Simulation summary

r²SCAN run on antiperovskite ClNa3O, V_Na^0, 35-atom simulation cell, with respect to the elemental phases finished: ΔEf = 2.80 eV
GGA-PBEsol run on tetragonal PtS in P42/mmc, #131, V_Pt^0, Pt-rich chemical potentials, 32 atoms per supercell, biaxial ε∥ = -1% in (001) finished: ΔEf = 1.95 eV
GGA-PBE run on zinc blende SZn, V_Zn^0, 32-atom supercell, Zn-rich conditions (remark: doubtful: it includes the strain energy of another functional's geometry) finished: ΔEf = 3.73 eV
revTPSS run on hexagonal S2Se2TaW in P-6m2, #187, Li_i^0, 24-atom simulation cell, with respect to the elemental phases (remark: doubtful: it includes the strain energy of another functional's geometry) finished: ΔEf = -1.52 eV
PET-OMat-S+D3(BJ) (machine-learned potential) run on rhombohedral ordered W0.5Mo0.5S2 in R3m, #160, S_W^0, 24-atom simulation cell, with respect to the elemental phases finished: ΔEf = 6.02 eV
GGA-PBE run on trigonal Ba3O9Ti2Zr in P-3m1, #164, O_i^0, 30-atom simulation cell, with respect to the elemental phases (remark: doubtful: it includes the strain energy of another functional's geometry) finished: ΔEf = 4.65 eV
MACE-MPA-0 (machine-learned potential) run on tetragonal CGe3 in P-4m2, #115, C_Ge^0 (next to 4 Ge), 32-atom supercell, Ge-rich conditions (remark: doubtful: it relaxed to a cell whose proportions differ from the given one's by over 8%) finished: ΔEf = -0.52 eV
GGA-PBE run on trigonal CTaW in P3m1, #156, V_Ta^0, 27-atom simulation cell, with respect to the elemental phases (remark: doubtful: it includes the strain energy of another functional's geometry) finished: ΔEf = 4.12 eV
LDA run on hexagonal ordered Ge1.5Si1.5N4 in P-6, #174, Si_Ge^0, 42-atom simulation cell, with respect to the elemental phases (remark: doubtful: it includes the strain energy of another functional's geometry) finished: ΔEf = -2.22 eV
LDA run on trigonal FeI2 in P-3m1, #164, V_Fe^0, 27-atom supercell, Fe-rich conditions (remark: doubtful: it includes the strain energy of another functional's geometry) finished: ΔEf = -0.78 eV
GGA-PBEsol run on monoclinic GeN4Si2 in Cc, #9, Ge_Si^0 (site 1 of 2), 28-atom simulation cell, with respect to the elemental phases (remark: doubtful: it includes the strain energy of another functional's geometry) finished: ΔEf = 2.44 eV
GGA-PBEsol run on La5YO9 in P3m1, neutral O vacancy (site 2 of 9), 45-atom cell, from the pure elements finished: ΔEf = 6.48 eV
MACE-MPA-0+D3(BJ) (machine-learned potential) run on trigonal Hf3S5Se in P3m1, #156, V_Se^0, 36-atom simulation cell, with respect to the elemental phases finished: ΔEf = 3.10 eV
GGA-PBEsol run on TiMoAl10 in P312, neutral Al vacancy (site 3 of 5), 36-atom cell, from the pure elements (remark: doubtful: it includes the strain energy of another functional's geometry) finished: ΔEf = 2.23 eV
LDA run on GeSb2Se4, V_Sb^0 (site 1 of 2) in a sheet, 28-atom simulation cell, with respect to the elemental phases (remark: doubtful: it includes the strain energy of another functional's geometry) finished: ΔEf = 0.89 eV
GGA-PBE run on trigonal CGeSi2 in P3m1, #156, V_Ge^0 (site 3 of 3), 36-atom simulation cell, with respect to the elemental phases (remark: doubtful) finished: ΔEf = -1.91 eV
GGA-PBEsol run on cubic CaLi2 in Fd-3m, #227, V_Ca^0, 24-atom supercell, Li-rich conditions finished: ΔEf = 0.94 eV
GGA-PBEsol run on orthorhombic Ag3In in Cmmm, #65, Ag_i^0, In-rich chemical potentials, 32 atoms per supercell, biaxial ε∥ = +0.5% in (110) finished: ΔEf = 2.24 eV
GGA-PBEsol run on monoclinic ordered AlP0.75As0.25 in Cm, #8, V_Al^0 (site 2 of 4), 32-atom simulation cell, with respect to the elemental phases finished: ΔEf = 5.19 eV
GGA-PBEsol run on monoclinic ordered In0.25Al0.75N in Cm, #8, V_Al^0 (site 1 of 3), 32-atom simulation cell, with respect to the elemental phases finished: ΔEf = 8.93 eV
optB88-vdW run on tetragonal AgAl4Ni2Ru in P4/mmm, #123, Ni_Ag^0, 32-atom simulation cell, with respect to the elemental phases (remark: doubtful: it includes the strain energy of another functional's geometry) finished: ΔEf = -2.10 eV
r²SCAN+D3(BJ) run on orthorhombic AsGaSc2Ta2 in F222, #22, Ga_As^0, 36-atom simulation cell, with respect to the elemental phases (remark: doubtful: it includes the strain energy of another functional's geometry) finished: ΔEf = 1.66 eV
SevenNet-l3i5 (machine-learned potential) run on cubic ordered GaAs0.75P0.25 in P-43m, #215, As_P^0, 32-atom simulation cell, with respect to the elemental phases finished: ΔEf = 0.14 eV
r²SCAN run on BaAlGe in P-6m2, neutral H interstitial, 24-atom cell, from the pure elements finished: ΔEf = -0.81 eV
PET-OMat-S (machine-learned potential) run on orthorhombic Mo3S6Se2Ta in Imm2, #44, V_S^0 (next to 3 Mo), 24-atom simulation cell, with respect to the elemental phases (remark: doubtful: it includes the strain energy of another functional's geometry) finished: ΔEf = 3.02 eV
PET-MAD-S 1.6 (machine-learned potential) run on hexagonal MoS4Ta in P-6m2, #187, V_S^0 (next to 3 Ta), 24-atom simulation cell, with respect to the elemental phases (remark: doubtful: it includes the strain energy of another functional's geometry) finished: ΔEf = 3.28 eV
GGA-PBE run on alpha-AlLiO2, V_O^0, 28-atom simulation cell, with respect to the elemental phases (remark: doubtful: it includes the strain energy of another functional's geometry) finished: ΔEf = 6.80 eV
GGA-PBEsol run on HgZnTe2 in P63mc, neutral Zn vacancy, 32-atom cell, from the pure elements (remark: doubtful) finished: ΔEf = 1.67 eV
GGA-PBEsol run on hexagonal CN2Nb3 in P-6m2, #187, C_N^0, 24-atom simulation cell, with respect to the elemental phases finished: ΔEf = 2.32 eV
GGA-PBEsol run on Zr2TaNb5N5 in Pmm2, neutral N vacancy (site 4 of 5), 26-atom cell, from the pure elements finished: ΔEf = 3.06 eV
r²SCAN+D3(BJ) run on orthorhombic Ca2Si, V_Ca^0 (3-fold site), 24-atom supercell, Ca-rich conditions (remark: doubtful: it includes the strain energy of another functional's geometry) finished: ΔEf = 3.09 eV
GGA-PBEsol run on tetragonal KNiPS4 in P42/mnm, #136, V_K^0, 28-atom simulation cell, with respect to the elemental phases finished: ΔEf = 3.09 eV